1. Si<sub>2</sub>CO<sub>2</sub> [I-4m2], free-standing 2D crystal, 1 layer: HSE06@PBE calculated electronic band gap 3.9 eV
2. BaH<sub>2</sub>(010) surface [Pnma], 8.2 Å film: optB88-vdW calculated electronic band gap 2.6 eV